Simulation summary

- Ge-Ge bond cleavage by HF in the germanium cluster model Ge(OH)3-GeH3 in water, 3 further explicit waters, etchant at 1 mol/L, associative path: ωB97M-V/SMD//B3LYP-D4 (remark: this method missed its lab check; ωB97M-V's barriers for Ge and SiGe are far above those from measured etch rates) Gibbs free energy barrier at 25 °C (largest rise from the reactants or any preceding minimum) 155.8 kJ mol⁻¹, decadic logarithm of the Eyring–Polanyi rate per bond in s⁻¹ at 25 °C with etchant at 1 mol dm⁻³ -14.5, dilute-limit log k at 25 °C (k = second-order Eyring rate constant per bond in M⁻¹ s⁻¹) -14.5
- aqueous cleavage of the Si-O bond of Si(CH3)3-OSiH3 (a cluster model of a low-k organosilicate) by acetic acid, 3 further explicit waters, etchant at 1 mol/L, an alternative to the lowest path found, direct path with no adduct: PBE0-D3(BJ)/SMD//B3LYP-D4 (remark: this method missed its lab check) Gibbs free energy barrier at 25 °C (largest rise from the reactants or any preceding minimum) 118.7 kJ mol⁻¹
- the aqueous cleavage of the Ge-Si bond of GeH(SiH3)F-SiH3 (a cluster model of SiGe) by HF, 3 further explicit waters, etchant at 1 mol/L, associative path: ωB97M-V/SMD//B3LYP-D4 (remark: this method missed its lab check; ωB97M-V's barriers for Ge and SiGe are far above those from measured etch rates) Gibbs free energy barrier at 25 °C (largest rise from the reactants or any preceding minimum) 154.7 kJ mol⁻¹, decadic logarithm of the Eyring–Polanyi rate per bond in s⁻¹ at 25 °C with etchant at 1 mol dm⁻³ -14.3, dilute-limit log k at 25 °C (k = second-order Eyring rate constant per bond in M⁻¹ s⁻¹) -14.3
- the aqueous oxidation of the Si-H bond of Si(SiH3)(NH2)(OH)-H (a cluster model of silicon with nitrogen) by H2O2, 3 further explicit waters, etchant at 1 mol/L, multistep oxidation: r2SCAN-D4/SMD//B3LYP-D4 (remark: this method missed its lab check; probably overstates the barrier, as another protonated group would leave first) Gibbs free energy barrier at 25 °C (largest rise from the reactants or any preceding minimum) 41.6 kJ mol⁻¹, decadic logarithm of the Eyring–Polanyi rate per bond in s⁻¹ at 25 °C with etchant at 1 mol dm⁻³ 5.5